Simulation summary

Calculations on Nb4HTe2 (P-4m2) with r2SCAN+rVV10 yield a formation energy of -0.33 eV per atom.

Calculations on trigonal Ca2OF2 (P-3m1) (temperature: 300) with self-consistent phonons (a learned potential corrected by r2SCAN, on DFT's structure as the potential relaxed it when warm) yield a lowest static frequency in the superlattice at 300 K by SCPH in a potential corrected to r2SCAN of 56 cm⁻¹, a static frequency of the softest mode that doubles the cell at 300 K by SCPH in a potential corrected to r2SCAN of 103 cm⁻¹, a static frequency of the lowest optical mode at Γ at 300 K by SCPH in a potential corrected to r2SCAN of 153 cm⁻¹, an anharmonicity σ at 300 K by SCPH in a potential corrected to r2SCAN of 0.26, a volume at 300 K by SCPH in a potential corrected to r2SCAN of 13.86 Å³ per atom and a vibrational free energy at 300 K by SCPH in a potential corrected to r2SCAN of 20.1 meV per atom.

With DFT-r2SCAN, we obtain for Zr3O4F4 (P-43m) a volume of 11.6 Å³ per atom.

With DFT-r2SCAN, we obtain for tetragonal HgHfF6 (I4/m) a net magnetic moment of 0.00 μB per atom.